DFT results

HfWMn2 (space group P4/mmm)
functional: r2SCAN
NN W–Mn separation: 2.58 Å
NN Hf–Mn separation: 2.71 Å